Computed values

a Ge dangling bond (backed by two Si and one Ge) near the interface of SiO2 on relaxed Si0.5Ge0.5(001), 0.5 Å into the Si0.5Ge0.5 from interface 2, total charge 0, reaction: Ge• + H2 → Ge-H + H / HSE06 (remark: one path at one site in one model; this method missed its lab check) / ΔE of reaction, isolated reactants to isolated products 1.24 eV
HF_ad on the RhAl(110) facet terminated by both Al and Rh and already bearing F adatoms at an areal density of 9.9 nm⁻², 1.01 nm² cell / rev-vdW-DF2 (remark: the surface itself rearranges; the layer rearranges into a lower form than its reference; the layer has a lower arrangement that the search missed; the search may have missed a lower arrangement of the layer; may include a further rebuilding of the surface) / shortest F-Al distance (adsorbate F, surface Al) 1.92 Å / F–H bond length in the adsorbate 1.05 Å
diamond (C), point defect Ag_C, charge +2, spin 1/2, about C3v symmetry, nucleus: Ag with 12 C at 1.89 to 2.56 Å, part of the defect, 1.89 Å from the atom with the most spin / DD-PBE0 on HSE06 geometries (remark: transition-metal guests' couplings missed their lab check; the orbital term is left out, and may be large) / b(¹⁰⁷Ag) (A∥ = a + 2b) -36.4 MHz
elementary step SiH2Cl2* → SiHCl2* + H* on the Co/Si-terminated CoSi(100) surface precovered by 0.6 iPr-dad nm⁻², 1.56 nm² cell, iPr-dad: 1,4-diisopropyl-1,4-diazabutadiene / rev-vdW-DF2 / silicon-hydrogen distance in the activated complex (bond being broken) 2.67 Å / magnitude of the TS imaginary frequency with the slab atoms held fixed 382 cm-1 / net adsorbate charge at the transition state from Bader analysis -0.48 e / zero-point energy contribution to the forward activation barrier -0.07 eV
3C-SiC in F-43m, point defect Ag_Si, 3C polytype, charge -2, spin 1/2, about C3v symmetry, nucleus: Si with 4 C at 1.87 to 1.89 Å, 4.6 Å from the atom with the most spin, mean of 3 alike / DD-PBE0 on HSE06 geometries / spin density integrated over the atom's Voronoi cell 0.004 electrons
sphalerite-type ZnO with Na and Y occupying 8.33% and 8.33% of the cation sublattice, respectively, stress-free, one quasi-random Zn40Na4Y4O48 cell / PBEsol (remark: not checked against measurements) / unit-cell edge length a 4.629 Å
bare C54-TiSi2(001), W atom (in Cl4W; bonded to 4 Cl, and to 2 Si and 2 Ti of the surface) of reacted WCl5 (split into Cl4W (on Si and Ti) and Cl (on Ti)), coverage 0.64 per nm² / r²SCAN on r²SCAN+rVV10 geometries (remark: the thin slab distorts; the surface is metastable, as it has a lower form; other products may be lower) / ground-state q_Bader(W) 0.85 e / q_Bader(W) with the core hole (hole charge included) 0.34 e / site-resolved W spin moment in the electronic ground state 0.74 μB / local spin magnetic moment on W in the core-hole state 0.01 μB / adsorbate Bader electron gain in the core-hole state (overstates charge transfer) 1.36
reactant complex of the gas-phase protolysis TaH3Cp2 + HCOOH → TaH3(HCOO)Cp + CpH, singlet / r²SCAN-D4//ωB97X-D3(BJ) (remark: not checked against measurements) / H − H(separated reactants) at 298 K -40.2 kJ/mol
amorphous In2O3 with an amorphous HfO2 overlayer, added N atom (bonded to 2 O at 1.21 to 1.27 Å with an angle of 112°; 0.4 Å into the amorphous In2O3 from the interface) at an O vacancy with added N (charge +5; 0.4 Å into the amorphous In2O3 from the interface) in a stack / HSE06 (remark: one small model of the interface; includes a wider rearrangement of the stack; an unsure alignment; atoms move off their sites; the passivant doesn't stay bonded at the defect; a lower structure may be missing) / ground-state IAO charge of N 0.34 e
beta-Si3N4, point defect Re_Si, charge +2, spin 1/2, about Cs symmetry, nucleus: Si with 4 N at 1.70 to 1.80 Å, 3.09 Å from the atom with the most spin, mean of 2 alike / PBEsol on HSE06 geometries (remark: the isotropic part lacks core polarization) / Fermi-contact hyperfine coupling a for silicon-29 -27.7 MHz / anisotropic part b of the silicon-29 hyperfine interaction (where A∥ = a + 2b) -1.87 MHz
h-BN in P6_3/mmc, V_B-O_N, at the measured lattice, charge -1, spin 1/2, about C2v symmetry, nucleus: B with 3 N at 1.39 to 1.47 Å, 1.39 Å from the atom with the most spin, mean of 2 alike / PBEsol on HSE06 geometries / isotropic ¹¹B hyperfine coupling constant -3.94 MHz / b(¹¹B) (A∥ = a + 2b) 3.21 MHz / ¹¹B nuclear quadrupole coupling eQV_zz/h 3.34 MHz / spin density integrated over the atom's Voronoi cell 0.001 electrons
amorphous La2Si2O7, reaction La-O + HCl → La-Cl + H-O of one molecule with one La-O bond, at one 2.46 Å bond picked as typical, with the attacked La bonded to 6 O, and the leaving O to 1 Si and 2 La at angles of 120° and 132° to the bond / r²SCAN+rVV10 (remark: this method missed its lab check on reaction energies; a learned potential made the glass; other bonds change too; the search is unsure in glasses with a metal; the molecule falls apart with no barrier) / energy of reaction from the separated gas molecule and glass, negative when energetically favored -0.15 eV